{"formula": "methylated amorphous SiO2 with 2.8 × 10¹⁴ Si-CH3/cm² and 1.4 × 10¹⁴ OH/cm² (SiOCH model)", "case": "reaction O-H* + Ru(acac)3 → O-Ru(acac)2* + Hacac (Ru(acac)3 = tris(acetylacetonato)ruthenium) at a full inhibitor layer of bis(dimethylamino)dimethylsilane (bound by SiMe2(NMe2)2 + H* → SiC4H12N* + C2H7N; 0.7 per nm²), 1.45 nm² cell, gas at 10 Pa", "xc": "transition-state theory on HSE06-D3(BJ)//r2SCAN+rVV10", "remark": "not checked against measurements; crowded by its periodic images; one patch of a glass that a learned potential made; the slab may have a lower form; with estimated vibrations", "Arrhenius activation energy of the reaction from the adsorbed state (250 °C) [eV]": 2.67, "log10 of the rate constant of the reaction from the adsorbed state in s⁻¹ (250 °C)": -15.3}
{"formula": "otherwise H-terminated Si(110)", "case": "band of the symmetric Si-Cl stretch of Cl bonded to Si (mixed with the Si-Si stretch of Si bonded to three Cl and Si; one mode per cell) at the reacting site after the step SiHCl3(g) → SiCl3* + H* (at two bonded surface atoms (bare Si and bare Si)), 1.3 nm² cell", "xc": "DFT-PBEsol", "remark": "not checked against measurements; the product may have lower forms; rough, from few k-points", "infrared intensity (per cell, summed over both in-plane directions) [km/mol]": 2.7}
{"formula": "an isolated pair of neutral Ne and Zr atoms", "case": "lowest electronic state found", "xc": "scalar-relativistic r2SCAN", "highest occupied orbital energy (0.2 Å apart) [eV]": -5.08, "highest occupied orbital energy (0.25 Å apart) [eV]": -5.29, "highest occupied orbital energy (0.3 Å apart) [eV]": -5.64, "highest occupied orbital energy (0.35 Å apart) [eV]": -5.53, "highest occupied orbital energy (0.4 Å apart) [eV]": -5.37, "highest occupied orbital energy (0.45 Å apart) [eV]": -5.11}
{"formula": "aqueous cleavage of the Si-O bond of Si(OH)2-O in the ring Si(OH)2O(SiH2O)2 (a cluster model of strained SiO2) by HF with H3O⁺", "case": "3 further explicit waters, etchant at 1 mol/L, its parts already together, associative path", "xc": "PBE0-D3(BJ)/SMD//B3LYP-D4", "remark": "this method missed its lab check; in ωB97M-V/SMD it lies below a neighboring minimum, so is no barrier from that side", "Gibbs energy of the third transition state relative to the separated reactants (Si-O breaks, 25 °C) [kJ/mol]": 48.5}
{"formula": "reaction Ru(dmbd)(CO)3* → Ru(CO)3* + dmbd* on Ru(0001) precovered with 7.5 H per nm²", "case": "1.59 nm² cell, dmbd: 2,3-dimethylbutadiene", "xc": "RPBE//rev-vdW-DF2", "remark": "DFT didn't follow the whole path", "energy of the transition state relative to the gas-phase reactant [eV]": 0.72}
{"formula": "the gas-phase ligand exchange Ta(CH3)3Cl2 + SiH2Cl2 → Ta(CH3)2Cl3 + SiH2ClCH3", "xc": "ωB97X-D3(BJ)", "Ta-C distance (reacting bond in the first reactant) [Å]": 2.14, "Ta-C Mayer bond order (reacting bond in the first reactant)": 1.10, "Hirshfeld charge on the Ta in the first reactant [e]": 0.68, "Si-Cl distance (reacting bond in the second reactant) [Å]": 2.04, "Si-Cl Mayer bond order (reacting bond in the second reactant)": 1.18, "Hirshfeld charge on the Si in the second reactant [e]": 0.35}
{"formula": "hexagonal GaN", "case": "vacancy–scandium defect pair (Va_{Ga}–Sc_{Ga}), net spin 2 μB at charge -1 and 1 μB at charge -2", "xc": "HISS", "remark": "such values missed their lab check", "vertical emission energy if radiative (electron capture at charge -1) [eV]": 1.07, "vertical photoionization energy (electron release from charge -2) [eV]": 2.52, "vertical emission energy if radiative (hole capture at charge -2) [eV]": 1.54, "vertical photoionization energy (hole release from charge -1) [eV]": 2.99}
{"formula": "InGaZnO4", "sg": "P2/m", "case": "W on In's site next to a vacancy of Zn, Ga and Zn ordered in rows, charge +2, spin 1/2, on the In site with 6 O at a mean 2.19 Å, about C1 symmetry, nucleus: W with 7 O at 1.80 to 2.38 Å, part of the defect, 4.26 Å from the atom with the most spin", "xc": "DD-PBE0 on HSE06 geometries", "remark": "not fully relaxed", "net spin on the atom (in its Voronoi cell) [electrons]": 0.000}
{"formula": "HfCuSi2", "sg": "P4/nmm", "case": "r2SCAN structure", "xc": "r2SCAN + Boltzmann transport with a constant mean free path", "remark": "not checked against measurements", "transverse orbital magnetoresistance Δρ/ρ (averaged over three axes, with field times mean free path at 100 T nm) [%]": 2.1, "transverse orbital magnetoresistance Δρ/ρ (averaged over three axes, with field times mean free path at 1000 T nm) [%]": 52, "longitudinal orbital magnetoresistance Δρ/ρ (averaged over three axes, with field times mean free path at 100 T nm) [%]": 1.2, "longitudinal orbital magnetoresistance Δρ/ρ (averaged over three axes, with field times mean free path at 1000 T nm) [%]": 19}
{"formula": "gas-phase reaction SiCl3OH → SiCl3O + H", "xc": "ωB97M-V//PBE0-D3(BJ)", "remark": "not checked against measurements", "reaction enthalpy at 298 K [kJ/mol]": 511.4}
{"formula": "amorphous In-Ga-Zn oxide (In:Ga:Zn = 2:2:1)", "case": "O atom (bonded to 2 In and 1 Ga at 1.82 to 2.18 Å), defect-free, quenched sample 1", "xc": "r2SCAN with semicore states", "remark": "such values missed their lab check; a learned potential made the glass", "quadrupole coupling C_Q of ¹⁷O [MHz]": 6.09}
{"formula": "CH2C(CH2)NCHC* on the Ni-terminated δ-Ni2Si(100) surface (axes b < a < c)", "xc": "r2SCAN+rVV10//rev-vdW-DF2", "remark": "the same calculation in rev-vdW-DF2 missed its lab check; the surface itself rearranges", "formation energy (against CH4(g), NH3(g) and H2(g)) [eV]": 6.76}
{"formula": "zircon-type HfSiO4", "case": "phosphorus substituting for silicon, charge 0, spin 1/2, about C2 symmetry, nucleus: Hf with 8 O at 2.11 to 2.30 Å, 3.01 Å from the atom with the most spin, mean of 2 alike", "xc": "DD-PBE0 on HSE06 geometries", "remark": "this charge is never the stable one", "net spin on the atom (in its Voronoi cell) [electrons]": 0.006}
{"formula": "near-interface Si dangling-bond defect (two Ge neighbors, one O neighbor) in HfO2/SiO2/strained Si0.75Ge0.25(001) (lattice-matched in plane to Si)", "case": "0.4 Å into the Si0.75Ge0.25 from interface 4, the lower (001) face of Si0.75Ge0.25 against SiO2, total charge 0, reaction: Si-H → H in one of that atom's back bonds", "xc": "r2SCAN + transition-state theory with a kT/h prefactor", "remark": "one path at one site in one model; the same calculation in HSE06 missed its lab check", "log10 of the zero-point-corrected forward rate per second (at 125 °C)": -10.3, "log10 of the zero-point-corrected forward rate per second (at 400 °C)": -0.6}
{"formula": "aqueous reaction H3PO4 + Al(OH)2(OAlF(OH)(H2O))(H2O) → P(O)(OH)2(OAlF(OH)(H2O)) + Al(OH)3(H2O)", "case": "undissociated molecules at 1 mol/L in pure water, no explicit solvent", "xc": "LC-ωPBE-D3(BJ)/SMD//B3LYP-D4", "remark": "checked against only a few measurements", "Gibbs energy of reaction at 25 °C [kJ/mol]": 1.7}
{"formula": "gaseous GaH(NH3)", "case": "name: amminehydridogallium", "xc": "ωB97M-V without VV10//ωB97X-D3(BJ)", "dipole moment [D]": 3.94}
{"formula": "an isolated pair of neutral Cl and Ga atoms", "case": "lowest electronic state found, the interaction energy over the bare nuclei's repulsion", "xc": "scalar-relativistic r2SCAN", "remark": "not checked against measurements", "screening function (1.8 Å apart)": -0.000745, "screening function (2 Å apart)": -0.00121}
{"formula": "cubic BAs", "case": "selenium substituting for arsenic, charge +1, no free-carrier scattering, 1e20 defects/cm³", "xc": "r2SCAN + T-matrix and Boltzmann transport", "remark": "this method missed its lab check on dopants that give free carriers", "mean phonon-defect scattering rate (1.5 THz) [ns⁻¹]": 0.0084, "mean phonon-defect scattering rate (2 THz) [ns⁻¹]": 0.026, "mean phonon-defect scattering rate (3 THz) [ns⁻¹]": 0.14, "mean phonon-defect scattering rate (4 THz) [ns⁻¹]": 0.69, "mean phonon-defect scattering rate (6 THz) [ns⁻¹]": 4.2, "mean phonon-defect scattering rate (8 THz) [ns⁻¹]": 12}
{"formula": "monoclinic HfO2", "sg": "P21/c, no. 14", "case": "vacant oxygen site, on the O site with 3 Hf neighbours at a mean 2.08 Å, net spin 0 μB at charge +2 and 1 μB at charge +1", "xc": "DD-r2SCAN", "remark": "the host also self-traps holes; such values missed their lab check", "vertical emission energy if radiative (hole capture at charge +1) [eV]": 2.75, "vertical photoionization energy (hole release from charge +2) [eV]": 5.36}
{"formula": "gaseous NCCHO", "case": "10 Pa in 100 Pa of N2", "xc": "unimolecular rate theory on CCSD(T)//PBE0-D3(BJ)", "remark": "the same calculation in ωB97M-V missed its lab check on main-group rates; faster routes may be missing", "log10 of the total one-step unimolecular decomposition rate in s⁻¹ (100 °C)": -24.5, "log10 of the total one-step unimolecular decomposition rate in s⁻¹ (200 °C)": -16.7, "log10 of the total one-step unimolecular decomposition rate in s⁻¹ (300 °C)": -11.6, "log10 of the total one-step unimolecular decomposition rate in s⁻¹ (400 °C)": -8.1, "temperature at which the total one-step unimolecular decomposition rate reaches 0.01 s⁻¹ [°C]": 710}
{"formula": "clean TiN(100) surface", "case": "reaction Ru(PhEt)(Et-chd) → Ru(PhEt)* + Et-chd* (Ru(PhEt)(Et-chd) = (1-ethyl-1,4-cyclohexadiene)(ethylbenzene)ruthenium) at a full inhibitor layer of ethanol (bound by EtOH → C2H5O* + ½ H2; 6.7 per nm²), 1.78 nm² cell, gas at 10 Pa", "xc": "transition-state theory on rev-vdW-DF2//r2SCAN+rVV10", "remark": "not checked against measurements; a surface atom is drawn up, over an unknown barrier; from a constrained structure, not a true saddle; its electronic state is in doubt; the final products' energy is unknown; with estimated vibrations", "log10 of the net rate per site in s⁻¹, ignoring competing reactions (150 °C)": -77.9, "log10 of the net rate per site in s⁻¹, ignoring competing reactions (250 °C)": -63.3, "log10 of the net rate per site in s⁻¹, ignoring competing reactions (350 °C)": -53.3}
{"formula": "clean CoSi2(111) with the surface stacking sequence Si/Co/Si", "case": "adsorbed atomic Br, coverage 0.91 per nm²", "xc": "r2SCAN on r2SCAN+rVV10 geometries", "work function with the adsorbate [eV]": 5.14}
{"formula": "gaseous MoBr2(CO)2", "case": "name: dibromodicarbonylmolybdenum", "xc": "ωB97M-V//ωB97X-D3(BJ)", "Mo 4d share of the orbital emptied by vertical ionization [%]": 46, "Br 4p share of the orbital emptied by vertical ionization [%]": 30, "O 2p share of the orbital emptied by vertical ionization [%]": 10, "C 2p share of the orbital emptied by vertical ionization [%]": 10, "root-mean-square radius of the orbital emptied by vertical ionization [Å]": 2.0}
{"formula": "a-In–Ga–Zn–O with cation ratio In:Ga:Zn = 3:1:2", "case": "O atom (bonded to 1 In, 1 Ga and 2 Zn at 1.86 to 2.42 Å), defect-free, quenched sample 5", "xc": "r2SCAN with semicore states", "remark": "such values missed their lab check; a learned potential made the glass", "quadrupole coupling C_Q of ¹⁷O [MHz]": 3.73}